DFT-PBEsol run on Hf2ZrN (Cmmm) finished: bulk modulus = 144 GPa
MACE-MPA-0 (machine-learned potential) run on AlBaSrZn (R3m, rhombohedral) (remark: doubtful: it relaxed to a cell whose proportions differ from the given one's by over 8%) finished: bulk modulus = 15 GPa
DFT-PBEsol run on Ni4P2Ti (P42/mnm, tetragonal) finished: bulk modulus = 217 GPa
PET-MAD-S 1.6 (machine-learned potential) run on MgPb2Sn3Te6 (C2/m, monoclinic) finished: bulk modulus = 37 GPa
DFT-PBEsol run on Hf2Zr4Si3 (Amm2) finished: bulk modulus = 139 GPa
MACE-MPA-0 (machine-learned potential) run on GeHf4Si3Ti2 (Cm, monoclinic) finished: bulk modulus = 144 GPa
PET-OMat-S (machine-learned potential) run on SeSi2TeZr2 (P4mm, tetragonal) finished: bulk modulus = 53 GPa
PET-OMAD-S (machine-learned potential) run on Cd2SSe4Zn3 (C2, monoclinic) finished: bulk modulus = 60 GPa